Simulation summary

monoclinic Bi₃GaO₆ in No. 14, (0 0 1) face, 4.1 Å film by PBEsol (remark: doubtful: the cell's symmetry or starting geometry may have kept it from a lower structure) → theoretical min. direct gap 1.792 eV
hexagonal CsScS₂ in No. 194, Lu-for-Sc substitution, 1 in 8 by HSE06 → lattice constant a 3.896 angstrom, unit-cell parameter c 15.86 angstrom, ⟨dNN⟩ (dopant site, 6-fold coordination) 2.697 angstrom, atomic volume change ΔΩ/Ω0 1.042 %
Pd4Au5 in I4/mmm, (100) surface, 8.5 Å film by MS0 → N(E) within ~0.2 eV of EF 0.970 states/eV per atom
PbCdI4 in C2/m, sheet, 1 layer by SCAN+rVV10 (remark: doubtful: it includes the strain energy of another functional's geometry) → ΔHf -0.82 eV/atom
TaNb2C2 in R-3m, (11-20) surface, 7.8 Å film by HSEsol+SOC → electron work function 3.37 eV
tetragonal CaZn₂GaSi in No. 119, (1 0 0) face, 4.0 Å film by HSEsol (remark: doubtful) → N(E) within ~0.2 eV of EF 0.317 states/eV per atom
tetragonal ScMnPt₂ in No. 139, (1 0 0) face, 6.1 Å film by r2SCAN → electron work function 4.04 eV
tetragonal Sr₂SnSb₂ in No. 127, (1 0 0) face, 12.3 Å film by HSEsol+SOC → theoretical electronic band gap 0.00 eV
monoclinic PdGeSe₄ in No. 10 by HSE12s → theoretical electronic band gap 0.00 eV
monoclinic Ba₂SrReO₆ in No. 12, (0 1 0) face, 11.9 Å film by r2SCAN → electron work function 2.54 eV
tetragonal MoPt₂Cu in No. 123, (1 1 0) face, 3.9 Å film by r2SCAN (remark: doubtful) → N(E) within ~0.2 eV of EF 1.052 states/eV per atom
cubic ScF₃, Sn-for-Sc substitution, 1 in 8 by LDA → total spin magnetic moment of the cell 0.926 μB, largest local magnetic moment (spin contribution) 0.812 μB
hexagonal Ca₃NiAl₃Si₂ in No. 189 by HISS → theoretical electronic band gap 0.00 eV
γ'-MoC in No. 194, In-for-Mo substitution (site 1 of 2), 1 in 16 by PBEsol → N(E) within ~0.4 eV of EF 0.427 states/eV per atom
cubic IrPTe in No. 198, (0 0 1) face, 12.0 Å film by r2SCAN → ionization potential 5.05 eV
tetragonal UIr₂Si₂ in No. 139 by LDA → N(E) within ~0.4 eV of EF 1.492 states/eV per atom, largest local magnetic moment (spin contribution) 1.505 μB [observed: UIr2Si2 (CaBe2Ge2 type, P4/nmm): ordered moment = 0.1 μB (for U, neutron diffraction)]
monoclinic Ru₄Pd₂Ni₂Si₇Ge in No. 8 by r2SCAN → mean Ge–neighbor distance (6 nearest neighbors) 2.489 angstrom, mean Si–neighbor distance (6 nearest neighbors) 2.445 angstrom
triclinic MgHg₂STe₂ in No. 1 by r2SCAN → bulk modulus B 43 GPa
orthorhombic Nb₁₄PtSn in No. 65, neutral Pt-on-Nb antisite (site 2 of 6), 32-atom cell, from the pure elements by r2SCAN → energy of formation -1.46 eV
tetragonal MgZn₄Se₅ in No. 82, (1 0 0) face, 18.0 Å film by LDA (remark: doubtful: it includes the strain energy of another functional's geometry) → surface energy σ 0.89 J/m2
tetragonal GeNb₂SiSb₂ in No. 115, neutral Ge self-interstitial, 24-atom cell by optB86b-vdW → N(E) within ~0.4 eV of EF 0.417 states/eV per atom
monoclinic Ge₃Si in No. 6 by HSE06 → theoretical max. energy gap near EF 0.892 eV, theoretical electronic gap between occupied and empty levels 0.892 eV
Pt7AlGe2 in I4/mmm, (100) surface, 6.0 Å film by HSE06 (remark: doubtful: it includes the strain energy of another functional's geometry) → surface energy σ 1.63 J/m2
trigonal YAgS₂ in No. 156 by HSE06 → theoretical min. direct gap 3.292 eV, reciprocal of the direction-averaged inverse hole effective mass 0.907 m0
tetragonal CoPtO₄ in No. 109, Fe-for-Co substitution, 1 in 4 by HISS → N(E) within ~0.4 eV of EF 0.051 states/eV per atom, spin polarization around the Fermi energy -93.82 %, total spin magnetic moment of the cell 5 μB, largest local magnetic moment (spin contribution) 1.766 μB
tetragonal SrMoO₄, Ta-for-Mo substitution, 1 in 4 by DD-r2SCANH (remark: doubtful: the cell may not be fully relaxed) → theoretical max. energy gap near EF 4.306 eV, theoretical electronic gap between occupied and empty levels 1.462 eV, largest local magnetic moment (spin contribution) 0.429 μB
orthorhombic LaYCu₂Hf₄N₈ in No. 38 by HSE06 → bulk modulus B 206 GPa
monoclinic CuAu₃In₅Sn₃ in No. 8 by HSE06 → N(E) within ~0.4 eV of EF 0.295 states/eV per atom, alloy formation enthalpy from the I4̄2m parent compounds Au₄In₅Sn₃ and Cu₄In₅Sn₃ 4.191 meV atom⁻¹
monoclinic Sr₂GeO₄ in No. 14, Sn-for-Ge substitution, 1 in 4 by r2SCAN → substitutional energy 1.82 eV
orthorhombic CdHg₆SeS₆ in No. 44 by PBEsol → bulk modulus B 59 GPa
orthorhombic BaCa₃Ge₂ in No. 26, (1 1 0) face, 8.6 Å film by HSE12+SOC → theoretical electronic band gap 0.60 eV
rhombohedral Li₄BaBi₂ in No. 166, (112̄0) face, 12.1 Å film by HSE06 → electron affinity χ 2.95 eV